First-principles data

| Crystal | Space group | Case | Functional | Remark | Result |
|---|---|---|---|---|---|
| SrSbS2F | P-1, no. 2 | substitutional Cl on the S site, 2i site at (0.22, 0.96, 0.19), under the growth conditions most favorable for the defect | r2SCAN+rVV10 with HSE06 band edges | - | formation energy with Fermi level at valence band top (charge +1) -0.92 eV; formation energy with Fermi level at valence band top (charge -1) 2.92 eV |
| Sc2Ge0.5Si1.5O7 | C2/m, no. 12 | random solid solution | hybrid DFT (HSE06) | - | theoretical band gap 6.41 eV |
| LaTaO4 | Cmc21, no. 36 | substitutional Cl on the O site, 4a position with (x, y, z) = (0, 0.09, 0.58) | r2SCAN with HSE06 band edges | further charges may be stable; The perfect crystal gains by a distortion that a defect or a carrier set off in another calculation, so it is probably unstable at 0 K, and these numbers are for the undistorted form | transition level above valence band (+1/0) 4.59 eV; transition level below conduction band (+1/0) 0.32 eV |
| In4Se3S | Pmn21, no. 31 | - | r2SCAN+rVV10 | - | theoretical layer band gap 1.53 eV; theoretical layer least direct gap 1.75 eV |
| CaGe(PO4)2 | C2/c, no. 15 | (3 1 1) face, top layer O, then half a plane of O and O, from the bulk band edges | DFT (r2SCAN) | - | electron affinity 3.40 eV |
| wurtzite AlN | P63mc | Hf on Al's site next to Hf on Al's site | hybrid DFT (HSE06) | - | transition level above valence band (+2/+1) 3.59 eV; transition level below conduction band (+2/+1) 2.00 eV; transition level above valence band (+1/0) 4.41 eV; transition level below conduction band (+1/0) 1.19 eV; transition level above valence band (0/-1) 5.03 eV; transition level below conduction band (0/-1) 0.57 eV |
| C10H8ClMnN3O2 | P-1, no. 2 | (1 0 0) face, top layer 2 H, then H | r2SCAN+rVV10 | - | theoretical gap at face 1.94 eV |
| LiAg2PS4 | I-42m, no. 121 | substitutional Cl on the S site | r2SCAN with HSE06 band edges | - | unpaired electrons (charge +1) 0.00; unpaired electrons (charge 0) 1; unpaired electrons (charge -1) 0.00 |
| Mg2HgZnSe4 | I-42m, no. 121 | substitutional Li on the Hg site, under the most favorable growth conditions for the defect | r2SCAN+rVV10 with HSE06 band edges | further charges may be stable | formation energy with Fermi level in mid gap 0.34 eV |
| Zn2GeSiP4 | I-4 | (001) surface, ending in half a plane of P over ZnGe, from the bulk band edges | hybrid DFT (HSE06) | - | ionization energy 5.94 eV |
| Sr2Si2Se5 | P21/c, no. 14 | substitutional As on the Se site, reduced coordinates (0.09, 0.08, 0.94), position 4e | r2SCAN+rVV10 with HSE06 band edges | - | transition level above valence band (+1/0) 0.92 eV; transition level below conduction band (+1/0) 1.93 eV; transition level above valence band (0/-1) 0.94 eV; transition level below conduction band (0/-1) 1.91 eV |
| Zn2BeO3 | Imm2, no. 44 | (0 1 0) face, top layer Zn, then O | DFT (r2SCAN) | - | outer atoms move out from slab middle (Zn) -0.20 Å |